{"compound": "AlC2Mo2W", "space_group": "No. 194", "method": "SevenNet-0 (machine-learned potential)", "bulk modulus K [GPa]": 163}